First-principles data

Formula; Symmetry; Case; Method; Result
alpha-nickel molybdate(110) surface; -; outermost layer 2 O, subsurface NiO; r2SCAN+U; "filled surface-state level above E_v 0.25 eV; direction-averaged surface stress (tensile positive) 3.2 N/m"
AlCoFe(0001) surface; #156; outermost layer half a layer of Co, subsurface Al; r2SCAN; "mean surface energy γ 2.33 J m⁻²; average tensile surface stress (τ_11 + τ_22)/2 2.1 N/m"